DFT results

Lu5Sn3 (P63/mcm) by r2SCAN meta-GGA -> unscreened plasma energy of free electrons 2.00 eV, least unscreened plasma energy over polarisations 1.94 eV, lowest plasmon 14.39 eV, sunlight absorbed by an opaque piece 50 %, daylight through a 10 nm film 21 %, width of hyperbolic range 0.00 eV
PdPtTe3 (R-3) by r2SCAN+rVV10 -> unscreened plasma energy of free electrons 3.59 eV, least unscreened plasma energy over polarisations 3.44 eV, lowest plasmon 17.87 eV, plasmonic quality −ε1/ε2 at 633 nm 0.09, sunlight absorbed by an opaque piece 39 %, daylight through a 10 nm film 24 %